First-principles data

- B2 Ba1 Na4 O30 Si10 Ti2 (P-1, #2): DFT-r2SCAN ε_elec from r2SCAN 2.77
- ZrNiSi2 (Cmcm): DFT-r2SCAN ΔE_f -0.8 eV atom⁻¹
- Ga1 Mn5 (C2/m, #12), (10-1) face: DFT-r2SCAN work function 3.5 eV
- Al1 B4 Sc3 (Pmmm, #47): DFT-r2SCAN bulk modulus B_0 146 GPa
- As1 Co16 Si15 (Fm-3m, #225): DFT-r2SCAN maximum on-site magnetic moment 0.98 μB, spontaneous magnetization 0.49 T, absolute value of the spin polarization at E_F 41 %, energy gain of the FM state over the most stable alternative spin configuration 62 meV per magnetic atom
- beta-NiZn (Pm-3m, #221), (110) face: r2SCAN+rVV10 surface energy per unit area 2.0 J m-2
- Hf2Fe3Si (P63/mmc), (11-23) surface: DFT-r2SCAN surface energy per unit area 2.7 J m-2
- Ge1 Sc1 Te4 (Cmc21, #36): r2SCAN+rVV10 G-modulus 15 GPa, Young modulus 38 GPa
- lead sulfide (Pnma, #62), chlorine at the sulfur position: the study of a defect (r2SCAN+rVV10, against HSE06's band edges) formation energy of the defect with the Fermi level at mid-gap, under growth conditions that favour it -0.18 eV
- chalcopyrite BeGeAs2, (116) face: r2SCAN+rVV10 surface energy per unit area 1.1 J m-2
- Ag3 F2 Se1 (Immm, #71), (010) face: the study of adsorption in HSE06 (starting from r2SCAN+rVV10's structures) HSE06 adsorption energy of CO -0.23 eV
- As2 Ge1 In4 S1 (I-4, #82): r2SCAN+rVV10 G-modulus 26 GPa, Young modulus 68 GPa
- CuPd5S8 (F-43m), (210) surface: DFT-r2SCAN surface energy per unit area 0.7 J m-2
- Ga4 Sb2 Sn1 Te1 (I-4, #82): DFT-HSE06 calculated E_g (direct) 0.69 eV, calculated band gap with SOC 0.46 eV
- N2 Si1 Ti3 (P63/mmc, #194), nitrogen self-interstitial: DFT-r2SCAN single-atom nitrogen binding energy in the host 1.17 eV, lattice volume expansion due to a single nitrogen interstitial 4.9 Å^3, net spin moment change of the simulation cell after inserting one nitrogen atom 0.00 μB
- Mg2Cd2Te3Se (P-4m2): DFT-r2SCAN ε_elec from r2SCAN 5.97